Formula & Case & Theory & Remark & ε(-2/-4) − E_VBM, 4H-SiC [eV] & -2/-4 ionization level below the CBM of 4H-SiC [eV] & -2/-4 trap level above the valence band edge of amorphous Al₂O₃ [eV] & E_C − E_t (-2/-4, a-Al₂O₃) [eV] \\
\hline
interstitial carbon close to the interface of Al₂O₃ with the (0001) face of 4H-SiC & C-face (0001̄) 4H-SiC/a-Al₂O₃ interface 2, 1.7 Å into the Al₂O₃, 1 Al + 2 O bonds when charged 0, 2 Al + 1 O bonds when charged -4 & HSE06 & one site in one model; the glass itself may hold the carrier; includes a wider rearrangement of the stack; involves a charge that breaks a bond of the interface's own; the defect moves or rebonds away from this site; not converged with the cell's size; this method missed its lab check & 2.62 & 0.51 & 4.92 & 0.52 \\